Simulation summary

P21/c monoclinic phase of Hf0.5Zr0.5O2 with Sc dopants on 9.38% of cation sites and P co-dopants on 9.38%, σ = 0, single SQS configuration, Hf13Zr13Sc3P3O64 by r²SCAN+rVV10 → mean Z* of Sc 3.90 e, mean Z* of Hf 5.14 e, mean Z* of Zr 5.22 e, mean Z* of P 4.08 e, mean Z* of O -2.48 e
scandium- and hydrogen-doped tetragonal ZrO2 (space group P42/nmc) with Sc on 3.12% of the cation sites and H on 1.56% of the anion sites, σ = 0, single SQS configuration, Zr31ScO63H by r²SCAN+rVV10 → mean Z* of Sc 3.98 e, mean Z* of Zr 5.44 e, mean Z* of O -2.72 e, mean Z* of H -0.99 e